1. Os4Sb4Te3S (P1): HSE06 hybrid DFT density 10.89 g/cm³, mean distance to the nearest neighbour 2.549 Å, lattice constant a 6.443 Å, lattice constant b 6.514 Å, lattice constant c 6.576 Å, mean distance from Te to its 4 nearest neighbours 2.637 Å
2. V2Te3 (R-3, no. 148): DFT (PBEsol) (remark: not the ground state) density 7.016 g/cm³, mean distance to the nearest neighbour 2.698 Å, lattice constant a 6.675 Å, lattice constant c 17.84 Å, mean distance from V to its 6 nearest neighbours 2.706 Å
3. MgIn5O8 (F-43m, no. 216): r2SCAN meta-GGA density 6.344 g/cm³, mean distance to the nearest neighbour 2.136 Å, lattice constant a 9.128 Å, mean distance from In to its 4 nearest neighbours 2.193 Å
4. Cr2CuC (Pmmn, no. 59): DFT (PBEsol) density 7.284 g/cm³, mean distance to the nearest neighbour 2.032 Å, lattice constant a 2.727 Å, lattice constant b 3.881 Å, lattice constant c 7.734 Å, mean distance from C to its 6 nearest neighbours 1.923 Å
5. HfZr3Zn2In5 (Pm, no. 6): r2SCAN meta-GGA density 8.425 g/cm³, mean distance to the nearest neighbour 2.804 Å, lattice constant a 7.503 Å, lattice constant b 3.197 Å, lattice constant c 9.541 Å, β of the conventional cell 94.74 °
6. TaNb2Si2Ge4 (P1): r2SCAN meta-GGA density 8.454 g/cm³, mean distance to the nearest neighbour 2.619 Å, lattice constant a 4.909 Å, lattice constant b 4.916 Å, lattice constant c 6.701 Å, mean distance from Ge to its 10 nearest neighbours 2.762 Å
7. AuRhGeSe4 (Imma, no. 74): HSE06 hybrid DFT density 7.614 g/cm³, mean distance to the nearest neighbour 2.499 Å, lattice constant a 7.549 Å, lattice constant b 7.599 Å, lattice constant c 10.47 Å, mean distance from Se to its 4 nearest neighbours 2.531 Å
8. CrW5B8 (C2): DFT (PBEsol) density 13.47 g/cm³, mean distance to the nearest neighbour 2.010 Å, lattice constant a 4.366 Å, lattice constant b 13.69 Å, lattice constant c 4.365 Å, β of the conventional cell 91.67 °